First-principles data

- CsTlSnCl6 (space group P312): r2SCAN+rVV10 conduction-band density-of-states effective mass 2.1 m₀, effective DOS N<sub>c</sub> (T = 300 K) 7.9e+19 cm⁻³, energy separation to the next conduction band 1.97 eV, effective mass of holes 7.4 m₀, hole density-of-states effective mass 7.2 m₀, valence band effective density of states N<sub>v</sub> at 300 K 4.9e+20 cm⁻³